crystal	symmetry	theory	result
BaGe2PtSi	#107	r2SCAN	interband part of Im ε(ω) at a photon energy of 3 eV 17; interband part of Im ε(ω) at a photon energy of 5 eV 8.0
AgBaIn2Pb	#107	r2SCAN	interband part of Im ε(ω) at a photon energy of 0.5 eV 73; interband part of Im ε(ω) at a photon energy of 0.75 eV 25; interband part of Im ε(ω) at a photon energy of 1 eV 21; interband part of Im ε(ω) at a photon energy of 1.25 eV 25; interband part of Im ε(ω) at a photon energy of 1.5 eV 32; interband part of Im ε(ω) at a photon energy of 2 eV 22
AsLa2PPd6	#59	r2SCAN	interband part of Im ε(ω) at a photon energy of 0.5 eV 40; interband part of Im ε(ω) at a photon energy of 0.75 eV 27; interband part of Im ε(ω) at a photon energy of 1 eV 27; interband part of Im ε(ω) at a photon energy of 1.25 eV 27; interband part of Im ε(ω) at a photon energy of 1.5 eV 21; interband part of Im ε(ω) at a photon energy of 2 eV 15
HgPu2O2	I4/mmm	r2SCAN	interband part of Im ε(ω) at a photon energy of 0.5 eV 36; interband part of Im ε(ω) at a photon energy of 0.75 eV 28; interband part of Im ε(ω) at a photon energy of 1 eV 23; interband part of Im ε(ω) at a photon energy of 1.25 eV 20; interband part of Im ε(ω) at a photon energy of 1.5 eV 14; interband part of Im ε(ω) at a photon energy of 2 eV 6.8
bcc metallic lithium	-	r2SCAN	interband part of Im ε(ω) at a photon energy of 3 eV 0.00; interband part of Im ε(ω) at a photon energy of 5 eV 0.81
MgN4Ti3	#65	r2SCAN	interband part of Im ε(ω) at a photon energy of 0.5 eV 15; interband part of Im ε(ω) at a photon energy of 0.75 eV 4.5; interband part of Im ε(ω) at a photon energy of 1 eV 5.1; interband part of Im ε(ω) at a photon energy of 1.25 eV 5.0; interband part of Im ε(ω) at a photon energy of 1.5 eV 3.5; interband part of Im ε(ω) at a photon energy of 2 eV 2.6
Y3Mg2Ga	P-3m1	r2SCAN	interband part of Im ε(ω) at a photon energy of 3 eV 12; interband part of Im ε(ω) at a photon energy of 5 eV 5.3
TiV4Mn5	P4/mmm	r2SCAN	interband part of Im ε(ω) at a photon energy of 0.5 eV 52; interband part of Im ε(ω) at a photon energy of 0.75 eV 45; interband part of Im ε(ω) at a photon energy of 1 eV 36; interband part of Im ε(ω) at a photon energy of 1.25 eV 26; interband part of Im ε(ω) at a photon energy of 1.5 eV 25; interband part of Im ε(ω) at a photon energy of 2 eV 18
Ag5Mg2Zn2	#187	r2SCAN	interband part of Im ε(ω) at a photon energy of 3 eV 7.4; interband part of Im ε(ω) at a photon energy of 5 eV 2.8
Mg2PtSn2	#2	r2SCAN	interband part of Im ε(ω) at a photon energy of 3 eV 16; interband part of Im ε(ω) at a photon energy of 5 eV 6.2
Co2InZn	#47	r2SCAN	interband part of Im ε(ω) at a photon energy of 0.5 eV 21; interband part of Im ε(ω) at a photon energy of 0.75 eV 11; interband part of Im ε(ω) at a photon energy of 1 eV 11; interband part of Im ε(ω) at a photon energy of 1.25 eV 9.1; interband part of Im ε(ω) at a photon energy of 1.5 eV 8.0; interband part of Im ε(ω) at a photon energy of 2 eV 12
CInSc2 MAX phase	-	r2SCAN	interband part of Im ε(ω) at a photon energy of 0.5 eV 14; interband part of Im ε(ω) at a photon energy of 0.75 eV 26; interband part of Im ε(ω) at a photon energy of 1 eV 28; interband part of Im ε(ω) at a photon energy of 1.25 eV 17; interband part of Im ε(ω) at a photon energy of 1.5 eV 13; interband part of Im ε(ω) at a photon energy of 2 eV 12
Hf3RhIr2Al3	P-62m	r2SCAN	interband part of Im ε(ω) at a photon energy of 3 eV 14; interband part of Im ε(ω) at a photon energy of 5 eV 12
BiGaPt5	#123	r2SCAN	interband part of Im ε(ω) at a photon energy of 3 eV 14; interband part of Im ε(ω) at a photon energy of 5 eV 6.5
Y5PtCu4	P4/mmm	r2SCAN	interband part of Im ε(ω) at a photon energy of 0.5 eV 52; interband part of Im ε(ω) at a photon energy of 0.75 eV 49; interband part of Im ε(ω) at a photon energy of 1 eV 25; interband part of Im ε(ω) at a photon energy of 1.25 eV 14; interband part of Im ε(ω) at a photon energy of 1.5 eV 9.2; interband part of Im ε(ω) at a photon energy of 2 eV 5.9
AlNi4Si2	#11	r2SCAN	interband part of Im ε(ω) at a photon energy of 0.5 eV 74; interband part of Im ε(ω) at a photon energy of 0.75 eV 49; interband part of Im ε(ω) at a photon energy of 1 eV 38; interband part of Im ε(ω) at a photon energy of 1.25 eV 24; interband part of Im ε(ω) at a photon energy of 1.5 eV 20; interband part of Im ε(ω) at a photon energy of 2 eV 13
CuZn3	#59	r2SCAN	interband part of Im ε(ω) at a photon energy of 0.5 eV 13; interband part of Im ε(ω) at a photon energy of 0.75 eV 4.5; interband part of Im ε(ω) at a photon energy of 1 eV 2.5; interband part of Im ε(ω) at a photon energy of 1.25 eV 1.9; interband part of Im ε(ω) at a photon energy of 1.5 eV 3.1; interband part of Im ε(ω) at a photon energy of 2 eV 16
Sr3Ag2Bi3	Cmcm	r2SCAN+rVV10	interband part of Im ε(ω) at a photon energy of 0.5 eV 15; interband part of Im ε(ω) at a photon energy of 0.75 eV 8.3; interband part of Im ε(ω) at a photon energy of 1 eV 8.1; interband part of Im ε(ω) at a photon energy of 1.25 eV 9.1; interband part of Im ε(ω) at a photon energy of 1.5 eV 11; interband part of Im ε(ω) at a photon energy of 2 eV 12
GdGe2Ru2	#139	r2SCAN	interband part of Im ε(ω) at a photon energy of 3 eV 11; interband part of Im ε(ω) at a photon energy of 5 eV 8.8
Al2BaMg9	#141	r2SCAN	interband part of Im ε(ω) at a photon energy of 3 eV 6.5; interband part of Im ε(ω) at a photon energy of 5 eV 1.5
V2Ni6Rh	C2/m	r2SCAN	interband part of Im ε(ω) at a photon energy of 0.5 eV 87; interband part of Im ε(ω) at a photon energy of 0.75 eV 72; interband part of Im ε(ω) at a photon energy of 1 eV 55; interband part of Im ε(ω) at a photon energy of 1.25 eV 53; interband part of Im ε(ω) at a photon energy of 1.5 eV 60; interband part of Im ε(ω) at a photon energy of 2 eV 48
GaInS2	#140	r2SCAN	interband part of Im ε(ω) at a photon energy of 0.5 eV 8.0; interband part of Im ε(ω) at a photon energy of 0.75 eV 14; interband part of Im ε(ω) at a photon energy of 1 eV 8.6; interband part of Im ε(ω) at a photon energy of 1.25 eV 5.3; interband part of Im ε(ω) at a photon energy of 1.5 eV 3.8; interband part of Im ε(ω) at a photon energy of 2 eV 2.5
Li2As	P-62c	r2SCAN	interband part of Im ε(ω) at a photon energy of 3 eV 5.4; interband part of Im ε(ω) at a photon energy of 5 eV 13
CrGeMn2	#216	r2SCAN	interband part of Im ε(ω) at a photon energy of 0.5 eV 6.2; interband part of Im ε(ω) at a photon energy of 0.75 eV 26; interband part of Im ε(ω) at a photon energy of 1 eV 23; interband part of Im ε(ω) at a photon energy of 1.25 eV 26; interband part of Im ε(ω) at a photon energy of 1.5 eV 20; interband part of Im ε(ω) at a photon energy of 2 eV 13